| crystal | symmetry | method | remark | mixing enthalpy with respect to Cm Au3Ag4In5 and Cm Sn3Ag4In5 [meV per atom] |
|---|---|---|---|---|
| monoclinic intermetallic Sn2AuAg4In5 | Cm, monoclinic | SCAN | doubtful: it includes the strain energy of another functional's geometry | 30.15 |